According to HSE06, the N_O-Ga_Hf associate in ordered Hf0.5Zr0.5O2 (space group Pc) (polar orthorhombic phase, Hf and Zr in alternate (001) planes, charge -1, spin 1/2, on the O site with 2 Hf and 1 Zr at a mean 2.11 Å, about C1 symmetry, nucleus: Hf with 6 O at 2.03 to 2.29 Å and 1 N at 2.22 Å, 2.22 Å from the atom with the most spin) (remark: this charge is never the stable one) has a net spin on the atom (in its Voronoi cell) of -0.007 electrons, a net s spin on the atom (in its PAW sphere) of -0.001 electrons, a net p spin on the atom (in its PAW sphere) of -0.001 electrons and a net d spin on the atom (in its PAW sphere) of -0.009 electrons.
At the r2SCAN on HSE06 geometries level, the Te_P-Si_Ga associate in zinc-blende gallium monophosphide (charge +1, spin 1/2, about C3v symmetry, nucleus: Ga with 4 P at 2.36 to 2.37 Å, 7.74 Å from the atom with the most spin, mean of 6 alike) (remark: this charge is never the stable one) shows a net spin on the atom (in its Voronoi cell) of 0.003 electrons.
According to HSE06, the Zn_Ga-Si_Ga associate in monoclinic gallium sesquioxide (charge +1, spin 1/2, on the Ga site with 4 O at a mean 1.84 Å and the Ga site with 4 O at a mean 1.84 Å, about C1 symmetry, nucleus: Ga with 4 O at 1.82 to 1.87 Å, 3.25 Å from the atom with the most spin) has a net spin on the atom (in its Voronoi cell) of -0.003 electrons, a net s spin on the atom (in its PAW sphere) of -0.001 electrons, a net p spin on the atom (in its PAW sphere) of -0.003 electrons and a net d spin on the atom (in its PAW sphere) of 0.001 electrons.
According to DD-PBE0 on HSE06 geometries, the Vac_O-N_O associate in A-lanthanum sesquioxide (charge 0, spin 1/2, on the O site with 6 La at a mean 2.73 Å and the O site with 4 La at a mean 2.39 Å, about Cs symmetry, nucleus: La with 7 O at 2.35 to 2.75 Å, 3.82 Å from the atom with the most spin, mean of 2 alike) has a net spin on the atom (in its Voronoi cell) of 0.001 electrons.
At the r2SCAN on HSE06 geometries level, the Nb_Hf-F_O associate in m-hafnium(IV) oxide (charge -1, spin 1/2, on the O site with 3 Hf at a mean 2.08 Å, about C1 symmetry, nucleus: Hf with 6 O at 2.04 to 2.20 Å and 1 F at 2.22 Å, 3.58 Å from the atom with the most spin) (remark: this charge is never the stable one) shows a net spin on the atom (in its Voronoi cell) of 0.001 electrons.
According to r2SCAN on HSE06 geometries, the Vac_O-B_Si associate in hafnon (hafnium(IV) silicate) (charge 0, spin 1/2, about Cs symmetry, nucleus: Hf with 7 O at 2.10 to 2.29 Å, 3.61 Å from the atom with the most spin) has a net spin on the atom (in its Voronoi cell) of 0.263 electrons.
According to r2SCAN on HSE06 geometries, Fe on Si's site in 3C-SiC (space group F-43m) (3C polytype, charge 0, spin 2, about C3v symmetry, nucleus: Fe with 4 C at 1.97 to 1.99 Å, part of the defect and with the most spin) (remark: may be spin-contaminated) has a net spin on the atom (in its Voronoi cell) of 3.346 electrons.
According to HSE06, the Au_Al defect in α-aluminum(III) oxide (charge 0, spin 1, about C3 symmetry, nucleus: Au with 6 O at 2.06 to 2.16 Å, part of the defect and with the most spin) has a net spin on the atom (in its Voronoi cell) of 0.967 electrons, a net s spin on the atom (in its PAW sphere) of -0.022 electrons, a net p spin on the atom (in its PAW sphere) of -0.017 electrons and a net d spin on the atom (in its PAW sphere) of 0.982 electrons.
According to PBEsol on HSE06 geometries, the Zn_Ga-Si_As associate in ZB gallium monoarsenide (charge -1, spin 1/2, about C3v symmetry, nucleus: Ga with 4 As at 2.45 to 2.46 Å, 6.14 Å from the atom with the most spin, mean of 3 alike) has a net spin on the atom (in its Voronoi cell) of 0.007 electrons.
At the r2SCAN on HSE06 geometries level, the Nb_Zr-Cl_O associate in monoclinic zirconium(IV) oxide (space group P2_1/c) (charge +1, spin 1/2, on the O site with 3 Zr at a mean 2.09 Å, about C1 symmetry, nucleus: Zr with 7 O at 2.04 to 2.26 Å, 3.35 Å from the atom with the most spin) shows a net spin on the atom (in its Voronoi cell) of 0.010 electrons.
According to PBEsol on HSE06 geometries, the Ca_Ga-Be_Ga associate in hexagonal gallium mononitride (charge -1, spin 1/2, about C1 symmetry, nucleus: Ga with 4 N at 1.94 to 1.96 Å, 4.46 Å from the atom with the most spin) has a net spin on the atom (in its Voronoi cell) of 0.013 electrons.
According to PBEsol on HSE06 geometries, the Vac_Si-Vac_O associate in zirconium(IV) silicate (space group I4_1/amd) (charge -3, spin 1/2, about Cs symmetry, nucleus: Zr with 7 O at 2.00 to 2.36 Å, 3.71 Å from the atom with the most spin) has a net spin on the atom (in its Voronoi cell) of 0.204 electrons.